DFT results

transition-state theory with Eckart tunneling on ωB97M-V//ωB97X-D3(BJ) gives the reaction of WOCl2I2 with HI to form WOClI3 and HCl in the gas phase (remark: this method missed its lab check on rates) a log10 of the bimolecular rate constant in cm³/(molecule·s) at 100 °C (high-pressure limit) of -21.6, a log10 of the bimolecular rate constant in cm³/(molecule·s) at 200 °C (high-pressure limit) of -19.9, a log10 of the bimolecular rate constant in cm³/(molecule·s) at 300 °C (high-pressure limit) of -18.7 and a log10 of the bimolecular rate constant in cm³/(molecule·s) at 400 °C (high-pressure limit) of -17.9.